Compound  System  Theory  Remark  Result
proton dissociation step [Ru(NH₃)₃(H₂O)₃]^3+ <=> [Ru(NH₃)₃(OH)(H₂O)₂]^2+ + H^+ in water  -  r2SCAN-D4/SMD//B3LYP-D4 with 12 explicit outer waters  the same calculation in ωB97M-V/SMD missed its lab check; the method's mean absolute error on like measurements is 2.6 log units  acid dissociation constant (pKa) at 25 °C -2.1
aqueous-phase dissociation according to [VO(H₃SiO₄)(OH)(H₂O)₃]⁺ ⇄ H⁺ + [VO(H₃SiO₄)(OH)₂] + 2 H₂O  ligand, in any protonation state: silicate  ωB97M-V/SMD//B3LYP-D4 with 12 explicit outer waters plus a DLPNO-CCSD(T) correction found without them  the same calculation in ωB97M-V/SMD missed its lab check; the method's mean absolute error on like measurements is 1.9 log units  acid dissociation constant (pKa) at 25 °C -3.0
H⁺ dissociation from C₂H₆NO₂⁺ (the conjugate acid of C₂H₅NO₂) in aqueous medium  ligand, in any protonation state: glycinate  LC-ωPBE-D3(BJ)/SMD//B3LYP-D4 with no outer waters and a literature proton hydration energy  the same calculation in ωB97M-V/SMD missed its lab check; the method's mean absolute error on like measurements is 3.8 log units  acid dissociation constant (pKa) at 25 °C 3.7
loss of H⁺ from [Cu(NH₃)(H₂O)₄]²⁺ to form [Cu(NH₃)(OH)(H₂O)₃]⁺ in aqueous solution  -  PBE0-D3(BJ)/SMD//B3LYP-D4 with 12 explicit outer waters  the same calculation in ωB97M-V/SMD missed its lab check; the method's mean absolute error on like measurements is 2.2 log units; a structure keeps a stray imaginary mode  acid dissociation constant (pKa) at 25 °C 5.0
loss of H⁺ from [Pd(C₆H₅N₃)(H₂O)₃]²⁺ to form [Pd(C₆H₄N₃)(H₂O)₃]⁺ in aqueous solution  ligand, in any protonation state: benzotriazole  PBE0-D3(BJ)/SMD//B3LYP-D4 with no outer waters and a literature proton hydration energy  the same calculation in ωB97M-V/SMD missed its lab check; the method's mean absolute error on like measurements is 4.1 log units  acid dissociation constant (pKa) at 25 °C 0.7
aqueous deprotonation step [NiCl₃(H₂O)₃]⁻ → [NiCl₃(OH)(H₂O)₂]²⁻ + H⁺  -  ωB97M-V/SMD//B3LYP-D4 with 12 explicit outer waters  this method missed its lab check; the method's mean absolute error on like measurements is 1.6 log units; a species may have a lower form  acid dissociation constant (pKa) at 25 °C 11.9; standard Gibbs energy of reaction (ΔrG°) at 25 °C 67.8 kJ mol⁻¹
loss of H⁺ from [In(C₂H₄NO₂)(H₂O)₄]²⁺ to form [In(C₂H₄NO₂)(OH)(H₂O)₃]⁺ in aqueous solution  ligand, in any protonation state: glycinate  LC-ωPBE-D3(BJ)/SMD//B3LYP-D4 with no outer waters and a literature proton hydration energy  the same calculation in ωB97M-V/SMD missed its lab check; the method's mean absolute error on like measurements is 4.1 log units  acid dissociation constant (pKa) at 25 °C 2.7
H⁺ dissociation from C₆H₁₀N₃O₂⁺ (the conjugate acid of C₆H₉N₃O₂) in aqueous medium  ligand, in any protonation state: L-histidinate  r2SCAN-D4/SMD//B3LYP-D4 with 12 explicit outer waters  the method's mean absolute error on like measurements is 2.0 log units  acid dissociation constant (pKa) at 25 °C 5.3
formation of the [Ag(OH)₂]⁻ anion by H⁺ release from aqueous [Ag(OH)(H₂O)]  -  DLPNO-CCSD(T)/CBS//B3LYP-D4 plus ωB97M-V/SMD solvation with no outer waters and a literature proton hydration energy  the same calculation in ωB97M-V/SMD missed its lab check; the method's mean absolute error on like measurements is 4.4 log units  acid dissociation constant (pKa) at 25 °C 13.4
H⁺ release from [Sn(H₂O)₅]²⁺ yielding [Sn(OH)(H₂O)₃]⁺ + H₂O in water  -  PBE0-D3(BJ)/SMD//B3LYP-D4 with 12 explicit outer waters  the same calculation in ωB97M-V/SMD missed its lab check; the method's mean absolute error on like measurements is 2.2 log units  acid dissociation constant (pKa) at 25 °C 2.5
formation of the [Cu(C₅H₇O₂)(OH)]⁻ anion by H⁺ release from aqueous [Cu(C₅H₇O₂)(H₂O)]  ligand, in any protonation state: acetylacetonate  ωB97M-V/SMD//B3LYP-D4 with 12 explicit outer waters  this method missed its lab check; the method's mean absolute error on like measurements is 1.6 log units  acid dissociation constant (pKa) at 25 °C 10.0; standard Gibbs energy of reaction (ΔrG°) at 25 °C 57.3 kJ mol⁻¹
formation of the [Zn(C₂H₅O₇P₂)(H₂O)₄]⁻ anion by H⁺ release from aqueous [Zn(C₂H₆O₇P₂)(H₂O)₄]  ligand, in any protonation state: 1-hydroxyethane-1,1-diphosphonate  ωB97M-V/C-PCM//B3LYP-D4 with no outer waters and a literature proton hydration energy  the same calculation in ωB97M-V/SMD missed its lab check  acid dissociation constant (pKa) at 25 °C 3.7
aqueous equilibrium HS⁻ ⇌ S²⁻ + H⁺  ligand, in any protonation state: sulfide  PBE0-D3(BJ)/SMD//B3LYP-D4 with no outer waters and a literature proton hydration energy  the same calculation in ωB97M-V/SMD missed its lab check; the method's mean absolute error on like measurements is 3.8 log units  acid dissociation constant (pKa) at 25 °C 41.9
solution-phase equilibrium [Rh(OH)₂(H₂O)₄]⁺ ⇄ [Rh(OH)₃(H₂O)₃] + H⁺ (solvent: water)  -  LC-ωPBE-D3(BJ)/SMD//B3LYP-D4 with no outer waters and a literature proton hydration energy  the same calculation in ωB97M-V/SMD missed its lab check; the method's mean absolute error on like measurements is 4.1 log units  acid dissociation constant (pKa) at 25 °C 7.6
loss of one H⁺ and 2 H₂O from [In(C₂HO₄)(H₂O)₆]²⁺ to give [In(C₂O₄)(H₂O)₄]⁺ in aqueous solution  ligand, in any protonation state: oxalate  r2SCAN-D4/SMD//B3LYP-D4 with 12 explicit outer waters  the same calculation in ωB97M-V/SMD missed its lab check; the method's mean absolute error on like measurements is 2.6 log units  acid dissociation constant (pKa) at 25 °C -7.8
the aqueous equilibrium [Co(H2PO4)(H2O)5]²⁺ ⇌ [Co(HPO4)(H2O)5]⁺ + H⁺  ligand, in any protonation state: phosphate  PBE0-D3(BJ)/SMD//B3LYP-D4 with 12 explicit outer waters  the same calculation in ωB97M-V/SMD missed its lab check; the method's mean absolute error on like measurements is 2.2 log units; a structure keeps a stray imaginary mode  acid dissociation constant (pKa) at 25 °C -1.3
aqueous deprotonation step [MnO₃(OH)]⁻ → [MnO₄]²⁻ + H⁺  -  r2SCAN-D4/SMD//B3LYP-D4 with 12 explicit outer waters  the same calculation in ωB97M-V/SMD missed its lab check; the method's mean absolute error on like measurements is 2.6 log units; a relaxation didn't converge  acid dissociation constant (pKa) at 25 °C 4.5
the aqueous equilibrium [Ir(NH3)(H2O)5]³⁺ ⇌ [Ir(NH3)(OH)(H2O)4]²⁺ + H⁺  -  DLPNO-CCSD(T)/CBS//B3LYP-D4 plus ωB97M-V/SMD solvation with no outer waters and a literature proton hydration energy  the same calculation in ωB97M-V/SMD missed its lab check; the method's mean absolute error on like measurements is 4.4 log units  acid dissociation constant (pKa) at 25 °C -2.3
formation of the [Ge(OH)₃]⁻ anion by H⁺ release from aqueous [Ge(OH)₂(H₂O)]  -  ωB97M-V/C-PCM//B3LYP-D4 with no outer waters and a literature proton hydration energy  the same calculation in ωB97M-V/SMD missed its lab check  acid dissociation constant (pKa) at 25 °C 6.6
loss of H⁺ from [Al(C₂H₃O₂)(H₂O)₅]²⁺ to form [Al(C₂H₃O₂)(OH)(H₂O)₄]⁺ in aqueous solution  ligand, in any protonation state: acetate  ωB97M-V/C-PCM//B3LYP-D4 with no outer waters and a literature proton hydration energy  the same calculation in ωB97M-V/SMD missed its lab check  acid dissociation constant (pKa) at 25 °C -4.2
aqueous acid–base equilibrium [Hf(C₂O₄)(OH)₂(H₂O)₃] ⇌ [Hf(C₂O₄)(OH)₃(H₂O)]⁻ + H⁺ + H₂O  ligand, in any protonation state: oxalate  ωB97M-V/C-PCM//B3LYP-D4 with no outer waters and a literature proton hydration energy  the same calculation in ωB97M-V/SMD missed its lab check  acid dissociation constant (pKa) at 25 °C -0.4
the aqueous equilibrium [Ga(H3SiO4)(H2O)5]²⁺ ⇌ [Ga(H3SiO4)(OH)(H2O)4]⁺ + H⁺  ligand, in any protonation state: silicate  ωB97M-V/SMD//B3LYP-D4 with no outer waters and a literature proton hydration energy  this method missed its lab check; the method's mean absolute error on like measurements is 4.1 log units  acid dissociation constant (pKa) at 25 °C -2.5; standard Gibbs energy of reaction (ΔrG°) at 25 °C -14.5 kJ mol⁻¹
the aqueous equilibrium C3H8NO3⁺ ⇌ C3H7NO3 + H⁺  ligand, in any protonation state: L-serinate  DLPNO-CCSD(T)/CBS//B3LYP-D4 plus ωB97M-V/SMD solvation with no outer waters and a literature proton hydration energy  the same calculation in ωB97M-V/SMD missed its lab check; the method's mean absolute error on like measurements is 3.2 log units  acid dissociation constant (pKa) at 25 °C 1.9
loss of H⁺ from [Ru(C₂H₃N₃)(H₂O)₅]²⁺ to form [Ru(C₂H₂N₃)(H₂O)₅]⁺ in aqueous solution  ligand, in any protonation state: 1,2,4-triazole  ωB97M-V/SMD//B3LYP-D4 with 12 explicit outer waters plus a DLPNO-CCSD(T) correction found without them  the same calculation in ωB97M-V/SMD missed its lab check; the method's mean absolute error on like measurements is 1.9 log units  acid dissociation constant (pKa) at 25 °C 5.2